Computed values

PBEsol+DMFT at 600 K predicts that monoclinic KLa2NiO5 in P2_1/c (double counting: following, kelvin: 600) has a magnetic ions' share of the states at the poorer edge of that gap of 31 %.
the RPA on formation and cohesion (on PBEsol's orbitals) gives B20 CoSi in P213 a cohesive energy by the RPA of 4.82 eV per atom.
DFT (r2SCAN) predicts that orthorhombic Rb5Au4O8F in Pmmm has a formation energy of -1.08 eV per atom.
DFT (r2SCAN) predicts that monoclinic Na3MgNi4O8 in C2/m (remark: the magnetic order is undecided) has a largest atomic moment of 1.64 μB, a magnetisation of 0.38 T and a lead of parallel spins over the best other order of 0.0 meV per magnetic atom.
DFT (r2SCAN) gives GeH3AsO6 in P63 a computed band gap of 4.05 eV.
DFT (PBE) gives high-temperature Na2Ti3Cl8 a magnetic moment of 0.00 μB per atom.
DFT (r2SCAN) gives rhombohedral NiMn(BO3)2 in R-3 a formation energy of -2.13 eV per atom.
DD-r²SCANH predicts that Be2B2O5 in Pna21 has an excess of the least direct gap over the band gap by DD-r2SCANH of 0.46 eV.